crystal  symmetry  system  method  remark  result
Sc2Zr3Zn2  R3m  -  HISS  -  density of states within about 0.4 eV of the Fermi level 0.429 states/eV per atom
RhSc3Y3Si2  P-62m  -  r2SCAN+rVV10  -  density of states within about 0.4 eV of the Fermi level 1.025 states/eV per atom
FeZr2Sc  P4mm  neutral zirconium on the iron site (Zr_Fe), supercell size: 32 atoms  HISS  -  density of states within about 0.4 eV of the Fermi level 0.615 states/eV per atom; spin polarisation near the Fermi level 4.17 %; net spin moment of the cell 7.786 μB; largest spin moment on one atom 2.683 μB
NiPdSr2As4  Pm  cadmium-on-palladium substitution (Cd_Pd), site fraction 1/4  DFT (r2SCAN)  doubtful: the average over energy may be far from the value at the Fermi level itself, and can even change the other way  density of states within about 0.4 eV of the Fermi level 0.398 states/eV per atom
Ag11CuSn3Sb  Pmm2  neutral Ag vacancy (site 2 of 6), 32-atom cell  vdW-DF2  -  density of states within about 0.4 eV of the Fermi level 0.275 states/eV per atom
YMg6Ca  P-6m2  -  HSE03  -  density of states within about 0.4 eV of the Fermi level 0.604 states/eV per atom
Ni2Sc  Fd-3m  yttrium-on-scandium substitution (Y_Sc), site fraction 1/8  DFT (PBEsol)  doubtful: the average over energy may be far from the value at the Fermi level itself, and can even change the other way  density of states within about 0.4 eV of the Fermi level 0.791 states/eV per atom
AlTa2C MAX phase  P63/mmc  beryllium-on-aluminum substitution (Be_Al), site fraction 1/8  DFT (PBEsol)  -  density of states within about 0.4 eV of the Fermi level 0.311 states/eV per atom
Al3Pt2  P-3m1  -  BLYP  -  density of states within about 0.4 eV of the Fermi level 0.189 states/eV per atom
Pt3In8Ga  Pm-3m  -  DFT (PBEsol)  -  density of states within about 0.4 eV of the Fermi level 0.336 states/eV per atom
Zn4Y3Mg  R-3m  indium-on-magnesium substitution (In_Mg), site fraction 1/4  DFT (r2SCAN)  -  density of states within about 0.4 eV of the Fermi level 0.545 states/eV per atom
UScCsSe5  Cmcm  -  DFT (r2SCAN)  -  density of states within about 0.4 eV of the Fermi level 0.205 states/eV per atom; spin polarisation near the Fermi level 99.42 %; largest spin moment on one atom 1.988 μB
Ga6Ag5Mg  C2/m  -  hybrid DFT (HSE06)  -  density of states within about 0.4 eV of the Fermi level 0.290 states/eV per atom
Pd4Hf3Ge2Si2  C2/m  -  SCAN+rVV10  -  density of states within about 0.4 eV of the Fermi level 0.298 states/eV per atom
Pt3RhCa2  R-3m  neutral carbon at an interstitial site (C_i), supercell size: 24 atoms  MGGAC  -  density of states within about 0.4 eV of the Fermi level 0.511 states/eV per atom
MnNi6In  P4/mmm  -  DFT (PBEsol)  -  density of states within about 0.4 eV of the Fermi level 1.160 states/eV per atom; spin polarisation near the Fermi level 2.84 %; largest spin moment on one atom 3.014 μB